amorphous In-Ga-O with In:Ga = 1:1, O atom (bonded to 1 In and 2 Ga at 1.85 to 2.12 Å), no defects, quench #5 by HSE06 on r2SCAN geometries (remark: such values missed their lab check; a learned potential made the glass) -> electric quadrupole coupling constant C_Q of the O-17 nucleus 6.00 MHz
amorphous In-Ga-Zn-O (In:Ga:Zn = 2:1:3), O atom (bonded to 1 In and 3 Zn at 1.96 to 2.19 Å), no defects, quench #5 by r²SCAN (remark: such values missed their lab check; a learned potential made the glass) -> electric quadrupole coupling constant C_Q of the O-17 nucleus -2.37 MHz, EFG tensor asymmetry 0.57
amorphous In-Ga oxide (In:Ga = 1:2), O atom (bonded to 1 In and 2 Ga at 1.83 to 2.23 Å), defect-free, quenched sample 8 by r²SCAN (remark: such values missed their lab check; a learned potential made the glass) -> electric quadrupole coupling constant C_Q of the O-17 nucleus -3.64 MHz, EFG tensor asymmetry 0.78
amorphous In-Ga-Zn oxide (In:Ga:Zn = 1:2:1), O atom (bonded to 1 In and 2 Ga; 3.20 Å from the defect) at an O vacancy (charge +2; the missing O was bonded to 1 In, 1 Ga and 1 Zn; nearest metals Zn at 2.5 Å, In at 2.8 Å, Ga at 2.9 Å, Ga at 3.2 Å and Zn at 3.3 Å) by HSE06 on r2SCAN geometries (remark: such values missed their lab check; a learned potential made the glass) -> electric quadrupole coupling constant C_Q of the O-17 nucleus 6.57 MHz
amorphous Ga-Zn oxide (Ga:Zn = 1:1), O atom (of a hydroxyl; neighbours Zn at 1.96 Å (which has 3 O), Zn at 2.13 Å (4 O), Zn at 2.25 Å (4 O); H at 0.984 Å; 0.98 Å from the defect) at an O vacancy holding two H (charge +2; as one H on metal and a hydroxyl; the missing O was bonded to 1 Ga and 2 Zn; nearest metals Ga at 1.7 Å, Zn at 2.1 Å, Zn at 2.1 Å, Zn at 2.9 Å and Zn at 3.8 Å) by LAK on r2SCAN geometries (remark: such values missed their lab check; a learned potential made the glass) -> electric quadrupole coupling constant C_Q of the O-17 nucleus -4.92 MHz, EFG tensor asymmetry 0.45
amorphous In-Ga-O with In:Ga = 3:1, O atom (of a hydroxyl; neighbours Ga at 1.91 Å (which has 4 O), In at 2.23 Å (6 O); H at 0.995 Å; 1.0 Å from the defect) at interstitial H (charge -1; as a hydroxyl; nearest metals Ga at 2.3 Å, In at 2.7 Å, In at 2.8 Å, In at 2.9 Å and In at 3.1 Å) by HSE06 on r2SCAN geometries (remark: such values missed their lab check; a learned potential made the glass; metals trap two of the electrons, and in HSE06 such forms are almost never as stable as charge +1; includes a lasting rearrangement of the glass; the sign means little, as η is near 1) -> electric quadrupole coupling constant C_Q of the O-17 nucleus -3.39 MHz, EFG tensor asymmetry 0.93
amorphous In-Ga-Zn-O (In:Ga:Zn = 1:3:6), O atom (bonded to 2 Ga and 2 Zn at 1.87 to 2.05 Å), no defects, quench #7 by r²SCAN (remark: such values missed their lab check; a learned potential made the glass; the sign means little, as η is near 1) -> electric quadrupole coupling constant C_Q of the O-17 nucleus 3.46 MHz, EFG tensor asymmetry 0.97
amorphous Ga-Zn oxide (Ga:Zn = 5:1), O atom (bonded to 3 Ga at 1.80 to 2.18 Å), defect-free, quenched sample 5 by r²SCAN (remark: such values missed their lab check; a learned potential made the glass; the sign means little, as η is near 1) -> electric quadrupole coupling constant C_Q of the O-17 nucleus 5.05 MHz, EFG tensor asymmetry 0.96
amorphous In-Ga-O with In:Ga = 2:1, O atom (bonded to 2 In and 1 Ga; 3.86 Å from the defect) at an O vacancy holding two H (charge 0; as two H on metals; the missing O was bonded to 1 In and 2 Ga; nearest metals Ga at 2.0 Å, Ga at 2.1 Å, In at 2.4 Å, In at 2.9 Å and Ga at 3.6 Å) by r²SCAN (remark: such values missed their lab check; a learned potential made the glass) -> electric quadrupole coupling constant C_Q of the O-17 nucleus 5.46 MHz, EFG tensor asymmetry 0.12
amorphous In-Ga-O with In:Ga = 1:5, O atom (bonded to 2 In and 2 Ga; 3.32 Å from the defect) at an O vacancy holding one H (charge -1; as H on metal; the missing O was bonded to 1 In and 2 Ga; nearest metals Ga at 1.6 Å, In at 1.7 Å, Ga at 2.2 Å, Ga at 3.3 Å and In at 3.4 Å) by r²SCAN (remark: such values missed their lab check; a learned potential made the glass; metals trap two of the electrons, and in HSE06 such forms are almost never as stable as charge +1; includes a lasting rearrangement of the glass) -> electric quadrupole coupling constant C_Q of the O-17 nucleus 2.48 MHz, EFG tensor asymmetry 0.30
amorphous In-Ga-Zn-O (In:Ga:Zn = 1:3:2), O atom (neighbours Ga at 1.87 Å (which has 4 O), Zn at 1.88 Å (3 O), In at 2.07 Å (5 O); 3.83 Å from the defect) at an O vacancy (charge 0; the missing O was bonded to 2 In, 1 Ga and 1 Zn; nearest metals In at 1.8 Å, Zn at 1.9 Å, In at 2.3 Å, Zn at 3.2 Å and Ga at 3.2 Å) by HSE06 on r2SCAN geometries (remark: such values missed their lab check; a learned potential made the glass; includes a lasting rearrangement of the glass) -> electric quadrupole coupling constant C_Q of the O-17 nucleus 4.84 MHz, EFG tensor asymmetry 0.06
amorphous Ga-Zn-O with Ga:Zn = 1:2, O atom (bonded to 1 Ga and 3 Zn; 2.21 Å from the defect) at interstitial H (charge -1; as a hydroxyl; nearest metals Ga at 2.4 Å, Ga at 2.6 Å, Zn at 2.6 Å, Zn at 2.8 Å and Zn at 3.0 Å) by LAK on r2SCAN geometries (remark: such values missed their lab check; a learned potential made the glass; metals trap two of the electrons, and in HSE06 such forms are almost never as stable as charge +1) -> electric quadrupole coupling constant C_Q of the O-17 nucleus -2.45 MHz